Within optB88-vdW, a neutral missing zinc atom (v_Zn) in MgZnO2 in P3m1 (36-atom simulation cell) is found to have a net magnetic moment of the simulation cell (spin only) of 2 Bohr magnetons and a largest local magnetic moment (spin contribution) of 0.231 Bohr magnetons. Within GGA-PBE, the (111) surface of Cs2HfCl6 in Fm-3m (5.9 Å film) (remark: doubtful: it includes the strain energy of another functional's geometry) is found to have a specific surface energy of 0.04 J m⁻². Experiment gives BN (P-6m2) a = 2.504, c = 6.661 Å (α, hexagonal). Experiment gives BN (cubic, F-43m) a density of 3.48 g/cm³ (theoretical full density). Within rVV10, BN in P-6m2 is found to have a lattice parameter along the a axis of 2.520 Å, a unit cell dimension c of 6.597 Å, a density of 2.272 g/cc, a mean nearest-neighbor separation of 1.455 Å and a mean spacing of neighbouring layers of 3.299 Å. the CoNiF4(010) surface in Cmmm (t_film = 13.3 Å) was studied in r2SCAN+rVV10 (remark: doubtful: it includes the strain energy of another functional's geometry), where its specific surface energy equals 0.17 J m⁻². L21 NbRu2Al was studied in MS2, where its DOS within ~0.4 eV of E_F equals 0.072 states/eV per atom. The (11-20) surface of CsAsF6 in R-3 (7.4 Å film) was studied in GGA-PBEsol, where its electron affinity (EA) equals 4.25 eV. Within DFT-LDA, the In3Al2As5(11-20) surface in R3m (t_film = 8.4 Å) is found to have an ionization potential (IP) of 5.30 eV. LaNi2P2 in I4/mmm was studied in GGA-PBE, where its DOS within ~0.4 eV of E_F equals 0.470 states/eV per atom. the Ga3NO3(0001) surface in P63/m (t_film = 6.2 Å) was studied in GGA-PBEsol, where its electron affinity (EA) equals 4.66 eV. Within GGA-PBEsol, the (100) surface of Ga2AlP3 in Imm2 (3.9 Å film) is found to have a mean nearest-neighbor separation of 2.285 Å, a distance between the top and bottom atomic planes of the slab of 2.351 Å and a closest atom–atom distance of 2.280 Å. the L12 Fe3Ni(111) surface (t_film = 10.0 Å) was studied in GGA-PBE, where its vacuum work function equals 4.69 eV. Within GGA-PBEsol, a freestanding sheet of MoSe2 is found to have an ionization potential (IP) of 5.42 eV. Within GGA-PBE, the (110) surface of chalcopyrite CuInS2 in I-42d (5.9 Å film) is found to have a specific surface energy of 0.39 J m⁻². A vanadium dopant on a chromium site in CrSi2 in I4/mmm (substitution level 1/9) was studied in GGA-PBEsol, where its substitution energy equals -0.08 eV. Within GGA-PBE, ScGa2AlO6 in Cm is found to have a calculated largest spacing between adjacent energy levels near the Fermi level of 2.771 eV and a calculated E_LUMO − E_HOMO of 2.771 eV. Within GGA-PBEsol, a neutral O vacancy (site 2 of 5) in BiSbAs2O10 in P-1 (28-atom cell, from the pure elements) is found to have an energy of formation of 1.52 eV.